First-principles data

[GGA-PBEsol] Ti3Pt2NiSi3(11-20) surface (space group P3m1), 6.1 Å thick: surface energy = 2.36 J/m²